- a-HfO2 with an areal fluorine density of 6.7×10¹⁴ cm⁻², reaction Hf* + 4 F* + 4 C2H6(g) → Hf vacancy + Hf(C2H5)4(g) + 4 HF(g) at a top Hf atom (originally bonded to 5 F and 1 O), surface area of 1.19 nm² per cell: ωB97M-V//r2SCAN+rVV10 (remark: r2SCAN+rVV10 missed its lab check on which materials etch; one patch of a glass that a learned potential made; the surface is metastable, as it has a lower form) overall reaction energy per atom removed 14.43 eV
- Se-site O in free-standing 1T-SnSe2 single layer: DFT-HSE06 (remark: such sites, shapes and spins missed their lab check) net spin moment (charge +2) 0.0 μB, distance from the O atom to its nearest neighbour, Sn (charge +2) 2.16 Å, Bader charge of the O atom (charge +2) -1.26 e, net spin moment (charge 0) 0.0 μB, distance from the O atom to its nearest neighbour, Sn (charge 0) 2.17 Å, Bader charge of the O atom (charge 0) -1.27 e
- polar o-phase (Pca21) Hf0.5Zr0.5O2 (111) film with 5 layers of metal ions and vacuum on both sides, polar c axis, alternating Hf/Zr planes, (1×2) surface cell, 1 O²⁻ added to the positive face and as many removed from the negative face per 91 Å²: r2SCAN+rVV10 (remark: not checked against measurements) mean bond length of O bound to 2 cations (at the polarization's negative face) 2.01 Å, mean Bader charge of O bound to 2 cations (at the polarization's negative face) -1.28 e, mean bond length of O bound to 3 cations (at the polarization's negative face) 2.16 Å, mean Bader charge of O bound to 3 cations (at the polarization's negative face) -1.34 e, mean bond length of O bound to 4 cations (at the polarization's negative face) 2.18 Å, mean Bader charge of O bound to 4 cations (at the polarization's negative face) -1.34 e
- reaction MoCp(CO)2(NO)* → MoCp(CO)(NO)* + CO* on Mo(110) precovered with 11.4 H per nm², in-plane cell area 1.75 nm²: harmonic transition-state theory on optB88-vdW//rev-vdW-DF2 (remark: the same calculation in rev-vdW-DF2 missed its lab check on clean surfaces' barriers; an adsorbed state may be short-lived; the barrier may be too high, as the path starts above the reactants' lowest state; may be too fast, as any rise to the separated fragments isn't counted) log10 of the forward rate constant in s⁻¹ (200 °C) 0.9, log10 of the forward rate constant in s⁻¹ (300 °C) 3.0, log10 of the forward rate constant in s⁻¹ (400 °C) 4.5
- IGZO in P2/m, vacancy-vacancy pair (V_O–V_Zn), Ga and Zn ordered in rows, charge 0, on the O site with 2 Ga at 1.88 to 2.15 Å and 2 Zn at 1.97 Å, atom: O with 2 Ga at 1.88 to 1.95 Å and 2 Zn at 2.12 to 2.15 Å, 2.3 Å from the defect: r2SCAN ΔSCF (remark: such values missed their lab check) core-level O 1s binding-energy shift (relative to the same site in the perfect crystal) 0.89 eV, core-level O 1s binding-energy shift (relative to the mean over O's sites in the perfect crystal) 0.96 eV, initial-state part of the O 1s shift (relative to the same site in the perfect crystal) 1.01 eV, final-state (screening) part of the O 1s shift (relative to the same site in the perfect crystal) -0.12 eV
- cyclo[C(CHCH)CCCHCH]/NiSi2(111) adsorption system (Si-terminated surface): rev-vdW-DF2 (remark: this method missed its lab check) formation energy (against CH4(g) and H2(g)) 8.67 eV
- glassy SiO2 of low density, reaction Si-O + HF → Si-F + H-O of one molecule with one Si-O bond, 3 typical bonds, averaged: r2SCAN+rVV10 (remark: barely checked against measurements; the glass is a bond-switching model; probably about 0.2 eV too low, to judge by coupled cluster on molecules; at some sites the attacked bond doesn't fully break) transition-state energy (relative to the free gas and the empty glass) 0.88 eV, activation barrier (from the molecule's lowest state beside the bond) 1.20 eV
- reaction NH2* + NH* → NH3* + N* on N/Ti-terminated TiN(100): harmonic transition-state theory on RPBE//rev-vdW-DF2 (remark: a lower minimum than the products' lies just after the saddle) log10 of the backward rate constant in s⁻¹ (300 °C, per site at unit coverages) 10.8